1. diamond-cubic Ge in Fd-3m, vacancy of Ge next to interstitial F, at the measured lattice, charge -1, spin 1, about Cs symmetry, nucleus: Ge with 4 Ge at 2.45 to 2.48 Å, 6.68 Å from the atom with the most spin, mean of 2 alike: r2SCAN on HSE06 geometries (remark: the ground state is unsure; probably depends on the cell's size; the isotropic part lacks core polarization) isotropic ⁷³Ge hyperfine coupling a -7.92 MHz, axial ⁷³Ge hyperfine coupling b (A∥ = a + 2b) -0.54 MHz